[DFT-HSE06] elemental silicon (Si), N-vacancy complex (N(Si)–Va(Si)), charge 0, spin 1/2, about Cs symmetry, nucleus: Si with 4 Si at 2.35 to 2.37 Å, 3.82 Å from the atom with the most spin, mean of 2 alike (remark: the isotropic part lacks core polarization): Si-29 contact hyperfine constant = -29.2 MHz, ²⁹Si anisotropic HFCC A_aniso (A∥ = A_iso + 2A_aniso) = -4.64 MHz
[HSE06 + transition-state theory with a kT/h prefactor] N dangling bond bonded to two Si and one Ga, close to the interface of Si3N4 on polar Al0.25Ga0.75N faces, 1.1 Å into the amorphous Si3N4 from interface 1, the metal face, (0001), of Al0.25Ga0.75N against Si3N4, total charge 0, reaction: N-H + H′2 → N-H′ + HH′ (remark: one path at one site in one model; an end point may not be fully relaxed; more than one step, with one saddle converged; not checked against measurements): log10(k_reverse [s⁻¹]) at 125 °C, incl. ZPE = -9.8, log10(k_reverse [s⁻¹]) at 400 °C, incl. ZPE = -0.3
[DFT-HSE06] gallium mononitride (GaN), Ga interstitial (Ga(i)), charge +2, spin 1/2, about C3v symmetry, nucleus: N with 4 Ga at 1.94 to 1.95 Å, 4.91 Å from the atom with the most spin, mean of 3 alike: nitrogen-14 hyperfine interaction tensor eigenvalue closest to zero = 3.50 MHz, principal component of A(¹⁴N) with the second-largest magnitude = 3.50 MHz, ¹⁴N hyperfine A-tensor eigenvalue with the largest absolute value = 4.73 MHz, core polarisation term of the ¹⁴N isotropic HFCC = -0.33 MHz
[DFT-r2SCAN] carbon (C) (space group Fd-3m, no. 227), B–Mg complex (B(C)–Mg(C)), most stable geometry for each charge state: acceptor level (0/−) above Ev = 1.71 eV, pressure coefficient of the energy separation from the VBM up to the (0/-1) level = 2 meV/GPa, pressure derivative of the (0/-1) level depth below the conduction-band minimum = 3 meV/GPa
[HSE06 on r2SCAN geometries] InGaZnO4 (R3m) with Si on 25% of the Ga sites (3.1×10²¹ cm⁻³), crystal with Ga and Zn in separate layers, periodic array of neutral dopants, at the undoped r2SCAN lattice, no spin-orbit coupling (remark: not checked against measurements): v_doped/v_undoped (band velocity at the Fermi surface, supercell folding corrected) = 0.99, spectral weight of the band crossing EF after unfolding = 91 %, contribution of silicon orbitals to the band on the Fermi surface (FS) = 2.9 %, pre-doping band weight on the replaced atom at EF = 4.3 %
[r2SCAN on r2SCAN+rVV10 geometries] amorphous HfO2 bearing 6.7 OH groups per square nanometer, surface Hf atom (bonded to 6 O, and to O of the adsorbate; 3.3 Å below the adsorbate-free surface's top heavy atom) beside intact adsorbed benzaldehyde, at a coverage of 0.84/nm² (remark: one small patch, and a learned potential made the glass): atoms-in-molecules (AIM) charge on Hf in the ground state = 2.64 e, Bader charge on Hf in the core-hole state, including the charge of the hole = 2.79 e
[RPBE//r2SCAN+rVV10] clean β-Si3N4(0001) surface, etch step CH3F(g) → CH3 (on 1 N) + F (on 1 Si) (CH3F breaking its C-F bond), periodic slab with a lateral area of 1.50 nm² (remark: not checked against measurements; the surface is metastable, as it has a lower form): ΔE_ads prior to reaction (< 0 when bound) = -0.41 eV, product energy relative to the separated reactants = -3.46 eV
[PBEsol ΔSCF on r2SCAN+rVV10 geometries] bare TiN (100) substrate, surface Ti atom (bonded to 5 N, and to Cl of the adsorbate; level with the adsorbate-free surface's top heavy atom; one of 4 alike) beside intact adsorbed TaCl5, at a coverage of 0.86/nm² (remark: its lab check passed, but had no case like this; its calibration, in a metal, may not carry over): Ti 2p3/2 XPS peak position on a Fermi-referenced binding-energy scale calibrated with one measured line = 454.92 eV
[HSE06 on r2SCAN geometries] low-density amorphous InGaZnO4 (4.75 g/cm³), Ga atom (bonded to 5 O at 1.88 to 2.03 Å), sample 3, generated by quenching, no defect introduced (remark: such values missed their lab check; a learned potential made the glass): ⁷¹Ga quadrupole coupling constant (C_Q) = -14.9 MHz
[RPBE//rev-vdW-DF2] elementary step SiHF* + * → SiF* + H* on Mo(110): ETS − EIS, with the adsorbed reactant as initial state = 0.13 eV
[r2SCAN+rVV10] zinc blende Al0.75Sc0.25N with Hf on 12.5% of the cation sites and compensating vacancies on 4.17% of the cation sites, stress-free, one quasi-random Al28Sc12Hf6N48 cell (remark: not checked against measurements): unit-cell parameter a = 4.577 angstrom
[PBE0-D3(BJ)] gaseous GaBr: d_Ga-Br (central atom-ligand bond) = 2.367 angstrom, IAO charge on the central Ga = 0.32 e, QTAIM atomic charge q(Ga) at the central atom = 0.61 e
[r2SCAN ΔSCF on HSE06 geometries] non-crystalline HfO2 layer over a non-crystalline Al2O3 underlayer, O atom (bonded to 3 Al at 1.80 to 1.86 Å; 4.1 Å from the defect's centre; 2.8 Å into the amorphous Al2O3 from the interface) at interstitial H (charge -1; 0.1 Å into the amorphous HfO2 from the interface) in a stack (remark: atoms' shifts narrowly missed their lab check; one small model of the interface; includes a wider rearrangement of the stack; the band offset between the layers probably has the wrong sign): oxygen 1s binding energy minus its average over the interior of the amorphous HfO2 lacking the defect = 0.50 eV
[transition-state theory on rev-vdW-DF2//r2SCAN+rVV10] bare (0001) face of ruthenium, reaction Hf(NMe2)4 → C8H23HfN4* + H* (by C-H scission; Hf(NMe2)4 = tetrakis(dimethylamido)hafnium) at a full inhibitor layer of pivalic acid (bound by tBuCOOH → C5H9O2* + ½ H2; 3.8 per nm²), at a gas pressure of 10 Pa, in a 1.57 nm² simulation cell (remark: not checked against measurements; with estimated vibrations): Arrhenius activation energy for reaction from the adsorbed state (250 °C) = 1.48 eV, common logarithm of the forward reaction rate coefficient (per second, from the adsorbed state) at 250 °C = -5.6, log10 of the back-reaction rate constant in s⁻¹ at 250 °C = 7.4, log10 of the reaction probability at 250 °C = -20.3
[ωB97M-V//r2SCAN+rVV10] (111) surface of BaF2, reaction Ba* + 2 F* + HI(g) → Ba vacancy + BaFI(g) + HF(g) at a top Ba atom (originally bonded to 7 F), lateral cell area of 1.48 nm² (remark: r2SCAN+rVV10 missed its lab check on which materials etch): overall energy of reaction per atom etched = 5.70 eV
[scalar-relativistic r2SCAN] oxygen–hafnium neutral-atom pair in isolation, lowest-energy electronic solution found, vs. two non-interacting atoms (remark: not checked against measurements): interatomic potential at 0.5 Å = 842.9 eV, interatomic potential at 0.6 Å = 459.2 eV, interatomic potential at 0.7 Å = 253.5 eV
[optB88-vdW//rev-vdW-DF2] reaction OH* → H* + O* on Ni/Si-terminated NiSi(010) (axes b < a < c) (remark: the same calculation in rev-vdW-DF2 missed its lab check): ETS − EIS, with the adsorbed reactant as initial state = 1.04 eV
[r2SCAN+rVV10//rev-vdW-DF2] nickel monoxide (NiO) (space group R-3m, no. 166) (remark: not checked against measurements; open d shells are described poorly without a U): formation free energy at 200 °C including harmonic vibrational contributions, with solid Ni and O2 gas at 1 bar as reference states = -1.041 eV per atom, formation free energy at 300 °C including harmonic vibrational contributions, with solid Ni and O2 gas at 1 bar as reference states = -0.997 eV per atom, formation free energy at 400 °C including harmonic vibrational contributions, with solid Ni and O2 gas at 1 bar as reference states = -0.954 eV per atom
[r2SCAN with HSE06 band edges] GaAl7N8 (space group Cm), Be on Ga's site, an ordered alloy, with the pure elements as reservoirs (remark: not checked against measurements): defect formation energy at mid-gap = -0.09 eV, energetically most favorable charge state, Fermi level halfway between VBM and CBM = -1 e
[a collision-limit estimate on ωB97M-V//PBE0-D3(BJ)] gas-phase reaction ZnF(OH) → ZnF + OH (remark: not checked against measurements): log₁₀ of the upper-bound high-pressure-limit rate coefficient in s⁻¹ at 200 °C = -27.1, log₁₀ of the upper-bound high-pressure-limit rate coefficient in s⁻¹ at 300 °C = -19.4, log₁₀ of the upper-bound high-pressure-limit rate coefficient in s⁻¹ at 400 °C = -13.9
[r2SCAN+rVV10] EtI adsorbed on bare β-Mo2N(001), undissociated, 0.69 molecules/nm² (remark: the surface is metastable, as it has a lower form; at best metastable, as a reacted form is lower in r2SCAN+rVV10): surface deformation energy = 0.16 eV, deformation energy of the adsorbate = 0.13 eV, adsorbate-slab interaction energy, excluding deformation energies = -1.56 eV, non-local van der Waals contribution to the adsorption energy = -0.43 eV
[RPBE//r2SCAN+rVV10] clean Ge(001)-(2×1) surface, εxx = εyy = +1.5%, reaction Si2H6(g) → Si2H5* + H* (dissociative adsorption) at the two atoms of one dimer (bare Ge and bare Ge), 2.64 nm² slab cell (remark: r2SCAN+rVV10 missed its lab check on barriers): Ea from the adsorbed state = 0.30 eV, ΔE‡ measured from the infinitely separated reactants = 0.67 eV, ΔE‡_rev = 1.46 eV, overall reaction barrier, maximum energy rise from any state to a subsequent state = 0.67 eV
[DFT-r2SCAN] Cl occupying Ru sites at the coincidence-lattice interface of RuAl(110) against Ta-terminated TaN(0001) (WC structure), substituting on the most open Ru site, one solute atom per 1.51 nm², matched at 6:10 surface cells, rotated by 24.7°, TaN strained by 1.6% and -0.5% (remark: not checked against measurements; an idealized interface, with no sites tried inside the TaN): segregation energy relative to a substitutional site in bulk RuAl (negative = favorable segregation) = -0.52 eV
[HSE06 ΔSCF on r2SCAN+rVV10 geometries] hydroxylated wurtzite ZnO(0001) surface with 5.6 OH per nm² in bridge sites, C atom (in C2H6In; bonded to 3 H and In; one of 2 alike) of reacted InMe3 (split into C2H6In (on O) and CH3 (on Zn)), at a coverage of 0.92/nm² (remark: its lab check passed, but had no case like this; the slab has an unscreened polarization field; the slab's own field lowers the top's lines by roughly 0.2 eV against the substrate's; other products may be lower): C 1s binding energy (referenced to the vacuum level of the adsorbate-free surface, calibrated to one measured line) = 286.86 eV